Within r²SCAN, Cu₃Zn in Pm3̄m is found to have a fully quasi-harmonic mean linear thermal expansivity at T = 300 K computed with r2SCAN of 17.8 ppm/°C, a r²SCAN fraction of the positive part of CTE(300 K) compensated by modes with γ_i < 0 of 0.00 % and a Young's modulus times the square of the r2SCAN mean linear thermal expansion coefficient at 300 K of 33.3 J/(m³ K²).
Measurements on Ga2O3 (C2/m) find a linear thermal expansion coefficient of 7 10⁻⁶/K. Within r²SCAN, monoclinic gallium oxide is found to have a fully quasi-harmonic mean linear thermal expansivity at T = 300 K computed with r2SCAN of 5.2 ppm/°C and a r²SCAN fraction of the positive part of CTE(300 K) compensated by modes with γ_i < 0 of 4 %.
CTa₃V₃ in Fd3̄m was studied in r²SCAN, where its fully quasi-harmonic mean linear thermal expansivity at T = 300 K computed with r2SCAN equals 4.8 ppm/°C, its r²SCAN fraction of the positive part of CTE(300 K) compensated by modes with γ_i < 0 equals 0.00 % and its thermal stress σ_th per kelvin on Si (α from r2SCAN) equals 0.81 MPa/K.
Within r2SCAN+rVV10, Al₂BiInSb₂ in I4̄m2 is found to have a fully quasi-harmonic mean linear thermal expansivity at T = 300 K computed with r2SCAN of 4.9 ppm/°C and a r²SCAN fraction of the positive part of CTE(300 K) compensated by modes with γ_i < 0 of 31 %.
domeykite (tricopper arsenide) was studied in r²SCAN, where its fully quasi-harmonic mean linear thermal expansivity at T = 300 K computed with r2SCAN equals 20.3 ppm/°C, its r²SCAN fraction of the positive part of CTE(300 K) compensated by modes with γ_i < 0 equals 0.00 % and its Young's modulus times the square of the r2SCAN mean linear thermal expansion coefficient at 300 K equals 36.6 J/(m³ K²).
S₈Sc₄Sn in C2/m was studied in r²SCAN, where its fully quasi-harmonic mean linear thermal expansivity at T = 300 K computed with r2SCAN equals 9.9 ppm/°C and its r²SCAN fraction of the positive part of CTE(300 K) compensated by modes with γ_i < 0 equals 0.00 %.
Experiment gives C (phase not stated) a linear thermal expansion coefficient of 1 10⁻⁶/K. 3R graphite (carbon) was studied in r2SCAN+rVV10, where its fully quasi-harmonic mean linear thermal expansivity at T = 300 K computed with r2SCAN equals 9.4 ppm/°C, its r²SCAN fraction of the positive part of CTE(300 K) compensated by modes with γ_i < 0 equals 0.00 % and its Young's modulus × (r2SCAN+vdW average linear CTE at 300 K)² equals 20.1 J/(m³ K²).
Within r²SCAN, O₆Sn₂Zr in Pbcn is found to have a fully quasi-harmonic mean linear thermal expansivity at T = 300 K computed with r2SCAN of 3.3 ppm/°C and a r²SCAN fraction of the positive part of CTE(300 K) compensated by modes with γ_i < 0 of 14 %.